K$_{2}$Cu$_{2}$SnTe$_{4}$ (110) surface (space group Fmm2, orthorhombic)
functional: r2SCAN+rVV10
surface energy: 0.33 J/m²

Cu$_{2}$CdSnTeS$_{3}$ (20$\bar{1}$) surface (space group Cm, monoclinic)
functional: r2SCAN+rVV10
remark: may be polar
surface energy: 0.56 J/m²

Zr15SnO32 (space group P1), (-311) surface
functional: r2SCAN meta-GGA
surface energy: 1.36 J/m²

TbIrGa$_{3}$ (011) surface (space group Pnma, orthorhombic)
functional: r2SCAN meta-GGA
surface energy: 1.34 J/m²

Zr$_{2}$NbSi$_{2}$ (211) surface (space group P4/mbm, tetragonal)
functional: r2SCAN meta-GGA
surface energy: 2.17 J/m²

cubic Laves phase CaPd$_{2}$ (211) surface
functional: r2SCAN meta-GGA
surface energy: 1.27 J/m²

InAl$_{2}$P$_{3}$ (011) surface (space group Imm2, orthorhombic)
functional: r2SCAN meta-GGA
remark: may be polar
surface energy: 1.16 J/m²

LaNi3PdGa (space group P2/m), (001) surface, no spin
functional: r2SCAN meta-GGA
surface energy: 1.46 J/m²